Simulation summary

crystal & case & method & remark & quadrupole coupling eQVzz/h of ⁷⁵As [MHz] & net spin on the atom (in its Voronoi cell) [electrons] \\
\hline
zinc-blende gallium arsenide & O$_{As}$–S$_{As}$, charge +1, spin 1/2, about Cs symmetry, nucleus: As with 4 Ga at 2.43 to 2.46 Å, 6.19 Å from the atom with the most spin & PBEsol on HSE06 geometries & this charge is never the stable one & 20.6 & 0.013 \\